Simulation summary

Mo(110)-(2×1)-O (θ = 1/2, 3-fold hollow sites), surface Mo atom (bonded to 2 O and 10 Mo, and to O of the adsorbate; 1.1 Å below the adsorbate-free surface's top heavy atom) beside intact adsorbed Hf(OMe)4, adsorbate coverage of 0.89 per nm² by PBEsol ΔSCF on r2SCAN+rVV10 geometries (remark: its lab check passed, but had no case like this) -> Mo 3d5/2 binding energy (referenced to the Fermi level, calibrated to one measured line) 228.28 eV, ΔBE(Mo 3d5/2) vs. the substrate peak 0.38 eV